{"compound": "Zr2TaGe2", "space_group": "P4/mbm", "method": "WC", "electronic DOS in a window of about ±0.2 eV centered on the Fermi energy [states/eV per atom]": 0.438}
{"compound": "SrCa2Ga2", "space_group": "P4/mbm", "system": "neutral Ga vacancy (V_Ga), 30-atom host supercell, chemical potentials taken from the elemental phases", "method": "DFT-PBEsol", "formation energy E_f [eV]": 1.1}
{"compound": "VHfTaC3", "space_group": "I4mm", "system": "(100)-oriented surface, 7.8 Å thick film", "method": "DFT-HSE06", "work function Φ [eV]": 3.8}
{"compound": "ordered Sn0.75Si0.25O2", "space_group": "P3", "method": "DFT-r2SCAN", "remark": "doubtful", "direction-averaged hole mass mh (harmonic mean) [m_0]": 4.333}
{"compound": "RuIn3", "space_group": "Pnma", "system": "(100)-oriented surface, 3.6 Å thick film", "method": "DFT-r2SCAN", "specific surface energy [J/m²]": 0.8}
{"compound": "Cs3Bi2Cl9", "space_group": "P321", "system": "(10-11)-oriented surface, 10.8 Å thick film", "method": "DFT-r2SCAN", "remark": "doubtful: it includes the strain energy of another functional's geometry", "specific surface energy [J/m²]": 0.1}
{"compound": "Zr3Ti4As4", "space_group": "Immm", "method": "HISS", "electronic DOS in a window of about ±0.4 eV centered on the Fermi energy [states/eV per atom]": 0.421}
{"compound": "Li2FeBr4", "space_group": "Cmmm", "system": "neutral Br vacancy (V_Br) (4-fold site), 28-atom host supercell, chemical potentials taken from the elemental phases", "method": "DFT-HSE06", "remark": "doubtful: it includes the strain energy of another functional's geometry", "formation energy E_f [eV]": 3.3}
{"compound": "TaNi2Te3", "space_group": "P2_1/m", "system": "freestanding sheet, number of layers: 1", "method": "r2SCAN+D3(BJ)", "work function Φ [eV]": 4.6}
{"compound": "Pd3AuSn2Sb6", "space_group": "R-3", "method": "N12", "calculated band gap [eV]": 0.0}
{"compound": "MgGa12", "space_group": "Im-3", "system": "neutral B at an interstitial site (B_i), Mg-rich case, periodic cell with 52 atoms", "method": "AM05", "remark": "doubtful: it includes the strain energy of another functional's geometry", "formation energy E_f [eV]": 1.8}
{"compound": "Ba2Pt6GaAs", "space_group": "R-3m", "system": "(11-20)-oriented surface, 10.0 Å thick film", "method": "DFT-HSE06", "remark": "doubtful: it includes the strain energy of another functional's geometry", "specific surface energy [J/m²]": 0.9}
{"compound": "MoRuAl4", "space_group": "Cmmm", "system": "(100)-oriented surface, 6.8 Å thick film", "method": "vdW-DF-C09", "electronic DOS in a window of about ±0.2 eV centered on the Fermi energy [states/eV per atom]": 0.780}
{"compound": "Fe5Ni6Ge", "space_group": "Immm", "system": "(001)-oriented surface, 5.2 Å thick film", "method": "DFT-PBEsol", "work function Φ [eV]": 4.8}
{"compound": "hexagonal WSi2", "system": "vanadium atom occupying a Si lattice site, on 1 of 18 sublattice sites", "method": "revM06", "calculated energy separation between the highest filled and lowest empty states [eV]": 0.000}
{"compound": "Zr5SnGe2", "space_group": "Fmmm", "method": "DFT-HSE06", "electronic DOS in a window of about ±0.4 eV centered on the Fermi energy [states/eV per atom]": 0.715}
{"compound": "CoAl3", "space_group": "P6_3/mmc", "system": "(0001)-oriented surface, 7.5 Å thick film", "method": "DFT-HSE06", "remark": "doubtful: it includes the strain energy of another functional's geometry", "specific surface energy [J/m²]": 1.8}
{"compound": "Ti5O2", "system": "(001)-oriented film, thickness ~8 Å, Hf replacing the outermost Ti atoms", "method": "HISS", "work function Φ [eV]": 2.9}
{"compound": "MgLa3Al", "space_group": "Cmcm", "system": "(001) surface, 8.2 Å film", "method": "BLYP", "remark": "doubtful: it includes the strain energy of another functional's geometry", "specific surface energy [J/m²]": 0.6}
{"compound": "Ca3GaO", "space_group": "Pm-3m", "system": "In atom occupying a Ga lattice site (In_Ga), on 1 of 8 sublattice sites", "method": "r2SCAN+SOC", "energy of substitution [eV]": -0.3}
{"compound": "InAl5P4Sb2", "space_group": "P1", "system": "As atom occupying a P lattice site (As_P) (site 2 of 4), on 1 of 12 sublattice sites", "method": "TM", "remark": "doubtful: it includes the strain energy of another functional's geometry", "energy of substitution [eV]": 0.1}
{"compound": "Cd4Zn4SeO7", "space_group": "Cm", "system": "close dopant pair", "method": "r2SCAN+D3(BJ)-ATM", "calculated energy separation between the highest filled and lowest empty states [eV]": 0.037}
{"compound": "Sc8CS4", "space_group": "R-3m", "method": "DFT-r2SCAN", "electronic DOS in a window of about ±0.4 eV centered on the Fermi energy [states/eV per atom]": 0.538}
{"compound": "Ca2HfPbO6", "space_group": "P21/c", "method": "r2SCAN+rVV10", "electron effective mass m* [m_0]": 0.57}